First-principles data

Within transition-state theory on r2SCAN+rVV10, the reaction Ru(C6H6)(chd) → C12H13Ru* + H* (by C-H scission; Ru(C6H6)(chd) = (benzene)(1,3-cyclohexadiene)ruthenium) on amorphous WO3 slab with a surface OH density of 4.1 per nm², modeling the native oxide on tungsten (A = 1.46 nm², P = 10 Pa) (remark: this method missed its lab check on sticking probabilities; a lower path may exist; one patch of a glass that a learned potential made; with estimated vibrations) is found to have a log10 of the prefactor of the reaction from the adsorbed state in s⁻¹ (250 °C) of 12.7 and a log10 of the rate constant of the reaction from the adsorbed state in s⁻¹ (250 °C) of -0.7.
Within B2GP-PLYP-D3(BJ)//ωB97X-D3(BJ), the gas-phase dissociative electron attachment e⁻ + ZrCl4(OMe2) → ZrCl3(OMe2) + Cl⁻ (remark: not checked against measurements) is found to have a thermochemical threshold energy at 0 K of 1.27 eV.
the gas-phase reaction [InMeCl2]2 → 2 InMeCl2 was studied in a collision-limit estimate on ωB97M(2)//PBE0-D3(BJ) (remark: not checked against measurements), where its log10 of an upper bound on the high-pressure rate constant in s⁻¹ (200 °C) equals 3.5, its log10 of an upper bound on the high-pressure rate constant in s⁻¹ (300 °C) equals 6.1 and its log10 of an upper bound on the high-pressure rate constant in s⁻¹ (400 °C) equals 8.0.
rutile-phase TiO2 containing 2 Al in place of Ti and 1 vacant O site per 16 formula units (lowest-energy config. found, (001) film, ε_biaxial = -1%, SG Cm, ideal rutile axes a ≤ b) was studied in PBEsol (remark: not checked against measurements; the rutile cell can't hold a distortion that may lower it), where its lattice constant a equals 4.534 Å, its lattice constant b equals 4.534 Å, its lattice constant c equals 2.951 Å, its volume per formula unit equals 30.33 Å³ and its largest deviation of a cell angle from 90° equals 1.1 degrees.
Within HSE06 ΔSCF on r2SCAN+rVV10 geometries, a Ta atom (bonded to 5 Cl, and to O of the surface) of intact adsorbed TaCl5 on amorphous HfO2 surface with OH at an areal density of 6.7 nm⁻² (adsorption density 0.84 nm⁻²) (remark: not checked against measurements; one small patch, and a learned potential made the glass; a bond of the surface opens; less sure for a transition metal in a compound) is found to have a core-level Ta 4f7/2 binding-energy shift (relative to Ta bonded to 5 Cl in gaseous TaCl5) of -2.59 eV.
a Si dangling bond (backed by three O) near the interface of SiO2 on Si(001) (model 2) (2.6 Å into the amorphous SiO2 from interface 1, total charge 0, reaction: Si• + H2 → Si-H + H) was studied in RPBE (remark: one path at one site in one model; the reactants have a lower arrangement; the same calculation in HSE06 missed its lab check), where its forward barrier equals 0.42 eV.
The reaction SiMe2(nOct)(NMe2) → SiC11H26N* + CH3* (SiMe2(nOct)(NMe2) = (dimethylamino)dimethyl(octyl)silane) on bare W(110) (1.48 nm² cell, gas at 10 Pa) was studied in transition-state theory on optB88-vdW//r2SCAN+rVV10 (remark: r2SCAN+rVV10 missed its lab check on sticking probabilities; crowded by its periodic images; with estimated vibrations), where its log10 of the rate constant of the reaction from the adsorbed state in s⁻¹ (250 °C) equals 4.1.
CrB-type SrSi (space group Cmcm) (unit cell chosen so that c < a < b) was studied in PBEsol + Boltzmann transport with electron-phonon scattering (remark: the same calculation in r2SCAN missed its lab check on Hall coefficients for a constant mean free path; so anisotropic that a polycrystal's value can lie far from the mean; the functionals disagree on the Hall coefficient's sign), where its ordinary weak-field Hall coefficient at 295 K (negative if electron-like) (field along a) equals -14.2 ×10⁻¹⁰ m³/C, its ordinary weak-field Hall coefficient at 295 K (negative if electron-like) (field along b) equals 10.2 ×10⁻¹⁰ m³/C, its ordinary weak-field Hall coefficient at 295 K (negative if electron-like) (field along c) equals 2.46 ×10⁻¹⁰ m³/C and its ordinary weak-field Hall coefficient at 295 K (negative if electron-like) (averaged over directions) equals -0.516 ×10⁻¹⁰ m³/C.
Within HSE06 on r2SCAN geometries, an O atom (bonded to 3 In and 1 Ga; 2.94 Å from the defect) at interstitial H (charge +1; as a hydroxyl; nearest metals In at 2.6 Å, In at 2.7 Å, In at 2.8 Å, In at 2.9 Å and In at 3.0 Å) in In-Ga-O in the amorphous phase (In:Ga at. ratio 3:1) (remark: such values missed their lab check; a learned potential made the glass; includes a lasting rearrangement of the glass) is found to have a quadrupole coupling C_Q of ¹⁷O of 2.53 MHz.
Within transition-state theory on r2SCAN+rVV10, the reaction Si-H* + RuCpEt(CO)2 → Si-RuEt(CO)2* + CpH (RuCpEt(CO)2 = dicarbonyl(cyclopentadienyl)(ethyl)ruthenium) on Si(100)-(2×1), with one H on each dimer atom (1.18 nm² cell, gas at 10 Pa) (remark: this method missed its lab check on sticking probabilities) is found to have a log10 of the net rate per site in s⁻¹, ignoring competing reactions (150 °C) of -16.5, a log10 of the net rate per site in s⁻¹, ignoring competing reactions (250 °C) of -13.4, a log10 of the net rate per site in s⁻¹, ignoring competing reactions (350 °C) of -11.3 and a log10 of the net rate per site in s⁻¹, ignoring competing reactions (450 °C) of -9.7.
the gas-phase dissociation CF3CH2OH⁻ (in loosely held pieces) → CF3CHOH⁻ (rearranged) + H (parent molecule: 2,2,2-trifluoroethanol) was studied in ωB97M-V//ωB97X-D3(BJ) (remark: not checked against measurements; the ion is at best metastable), where its dissociation energy at 0 K equals 1.39 eV.
an N dangling bond (backed by three Si) with added H near the interface of Si3N4 on Si(111) (5.1 angstroms inside the Si3N4 (amorphous) from interface 1) was studied in HSE06 (remark: one site in one model; shallow levels aren't counted; a lower structure may be missing), where its stable charge across the gap of Si equals 0.00 e.
gaseous CF2Br (name: bromodifluoromethyl radical) was studied in ωB97M-V//ωB97X-D3(BJ) (remark: not checked against measurements), where its vertical ionization energy equals 9.62 eV, its vertical electron affinity equals 0.79 eV, its adiabatic electron affinity equals 2.33 eV and its anion vertical detachment energy equals 3.61 eV.
the reaction Ti(N(CH3)2)2* + H* → Ti(N(CH3)2)* + HN(CH3)2* on Si/Ti-terminated C54-TiSi2(131) (axes a < b < c) was studied in optB88-vdW//rev-vdW-DF2 (remark: this method puts whole depositions too far uphill), where its reaction energy (each species adsorbed separately) equals 0.87 eV.
the gas-phase dissociation BMe2(NEt2) → BMe(NEt2) + CH3 was studied in r2SCAN-D4//ωB97X-D3(BJ) (remark: not checked against measurements), where its bond dissociation energy at 0 K equals 4.00 eV.
BMe3 adsorbed on Ru(0001), with a quarter layer of O in hcp hollows (2×2) (coverage 0.99 per nm², intact) was studied in r2SCAN+rVV10, where its shortest bond from adsorbate B to surface O equals 1.64 Å, its largest change in B-C bond length on adsorption equals 0.069 Å and its largest change in C-H bond length on adsorption equals 0.043 Å.